DFT results

Sr12RhAu6 [R-3] / DFT (r2SCAN) / enthalpy of formation -0.55 eV atom⁻¹